Crystal & Symmetry & Case & Theory & Remark & Substitution energy E$_{sub}$ [eV] \\
\hline
Li2HfCl6 & - & Br substituting for Cl in a sheet, 1 in 24 & rMS-RPBEl & doubtful: it includes the strain energy of another functional's geometry & 0.5 \\
La6SiGe2Se3 & P-1 & P substituting for Ge, 1 in 6 & r2SCAN+rVV10 & - & -2.1 \\
La3Bi2S & P-3m1 & C substituting for S, 1 in 4 & HSE06 & - & 5.1 \\
Al$_{2}$GaZnMg & I4mm & substitutional In on the Al site, 1 in 10 & HSE06 & - & 0.4 \\
TiCaF$_{6}$ & Fm$\bar{3}$m & substitutional Cl on the F site, 1 in 24 & PBEsol & - & 2.8 \\
SnGaF5 & C2/c & Au substituting for Sn, 1 in 4 & r2SCAN & doubtful: it includes the strain energy of another functional's geometry & 5.0 \\
Ta$_{2}$BaKO$_{6}$ & I4/mmm & substitutional N on the O site, 1 in 18 & MACE-MPA-0 (machine-learned potential) & - & 2.7 \\
orthorhombic GeSe & - & substitutional Cu on the Ge site, 1 in 16 & r2SCAN+rVV10 & - & 0.7 \\
TaVO$_{4}$ & I$\bar{4}$m2 & substitutional Cd on the vanadium site, 1 in 5 & r2SCAN+rVV10 & - & 3.2 \\
VKCl$_{6}$ & F$\bar{4}$3m & substitutional W on the vanadium site, 1 in 4 & MACE-MPA-0 (machine-learned potential) & - & 0.2 \\
MnCuGa & P63/mmc & Fe substituting for Cu, 1 in 12 & PET-OMat-S (machine-learned potential) & - & 0.2 \\
MoNa$_{5}$NO$_{4}$ & Cmcm & substitutional S on the N site, 1 in 4 & LDA & doubtful: it includes the strain energy of another functional's geometry & 0.3 \\
Al8PAs6Sb & Pmm2 & Sn substituting for Sb, 1 in 4 & LDA & doubtful: it includes the strain energy of another functional's geometry & 1.6 \\
ordered PbS$_{0.625}$Se$_{0.375}$ & P2/m & substitutional Te on the Se site (site 1 of 2), 1 in 6 & SCAN+rVV10 & doubtful: it includes the strain energy of another functional's geometry & 0.6 \\
Y7Au2Te2 & Imm2 & Al substituting for Au, 1 in 6 & r2SCAN+rVV10+SOC & doubtful: it includes the strain energy of another functional's geometry & 1.3 \\
AsP & P2$_{1}$/m & substitutional Ge on the As site, 1 in 16 & HSE06+D3(BJ) & doubtful: it includes the strain energy of another functional's geometry & 0.2 \\
Al$_{2}$Ru & I4/mmm & substitutional Cd on the Al site, 1 in 32 & rev-vdW-DF2 & doubtful: it includes the strain energy of another functional's geometry & 2.1 \\
ordered Ge$_{0.9}$Si$_{0.1}$ & I$\bar{4}$ & substitutional P on the Si site, 1 in 4 & PBEsol & doubtful & 0.1 \\
α-MoNiO$_{4}$ & - & substitutional Fe on the Ni site (site 2 of 2), 1 in 4 & LDA & doubtful: it includes the strain energy of another functional's geometry & -0.8 \\
TeOSe & P2$_{1}$/m & substitutional Sb on the Se site, 1 in 8 & PBEsol & doubtful: it includes the strain energy of another functional's geometry & 1.2 \\
Sn2HgSe3 & C2/c & Te substituting for Se (4-fold site), 1 in 12 & r2SCAN & doubtful: it includes the strain energy of another functional's geometry & 0.4 \\
AgPt$_{9}$Mg$_{2}$ & P4/mmm & substitutional Li on the Mg site, 1 in 4 & rev-vdW-DF2 & doubtful: it includes the strain energy of another functional's geometry & 0.8 \\
In$_{2}$Y$_{4}$O & P2$_{1}$/m & substitutional P on the O site, 1 in 4 & r2SCAN & - & 4.6 \\
AlAgSe$_{2}$ & P$\bar{4}$m2 & substitutional Cd on the Ag site, 1 in 8 & PBEsol+D3(BJ) & doubtful: it includes the strain energy of another functional's geometry & 0.6 \\
AlCuTi & I4mm & substitutional Ag on the Cu site, 1 in 9 & r2SCAN & - & 0.6 \\
Ti$_{2}$ZrH$_{4}$ & Fd$\bar{3}$m & substitutional Sn on the Ti site, 1 in 16 & PET-OMat-S+D3(BJ) (machine-learned potential) & - & -1.1 \\
In$_{2}$Ba$_{3}$P$_{4}$ & C2/c & substitutional Si on the In site, 1 in 8 & r2SCAN & - & 1.3 \\
ordered BeHg$_{0.5}$Zn$_{0.5}$Te$_{2}$ & P3m1 & substitutional Bi on the Te site (next to 1 Be and 3 Zn), 1 in 16 & r2SCAN+D3(BJ)-ATM+SOC & doubtful: it includes the strain energy of another functional's geometry & 1.8 \\
Zn$_{2}$SnCdTe$_{4}$ & I$\bar{4}$ & substitutional In on the Cd site, 1 in 4 & r2SCAN & doubtful & 0.8 \\
Rh$_{3}$Ir$_{3}$Mo$_{2}$ & P$\bar{6}$m2 & substitutional Fe on the Ir site, 1 in 9 & PET-OMat-S (machine-learned potential) & - & 0.5 \\
TaMoS3Te & Pm & As substituting for S (site 1 of 6), 1 in 12 & r2SCAN+D3(BJ) & - & 1.9 \\
fluorite-type In$_{2}$Pt & - & substitutional Pd on the In site, 1 in 16 & TPSS & doubtful: it includes the strain energy of another functional's geometry & 0.5 \\